Compound  Method  Remark  Shortest bond from adsorbate Ti to surface Al [Å]  Shortest bond from adsorbate Ti to surface Ti [Å]  Shortest bond from adsorbate C to surface Al [Å]  Shortest bond from adsorbate Cl to surface Al [Å]  Longest Ti-C bond length within the adsorbate [Å]  Longest C-C bond length within the adsorbate [Å]
Ti(CH3C(CH2)CH3)(CH3)Cl2 adsorbed on Al-terminated γ-TiAl(110)  rev-vdW-DF2  some starts fell apart, so it may be short-lived  2.70  2.71  2.11  2.35  2.43  1.55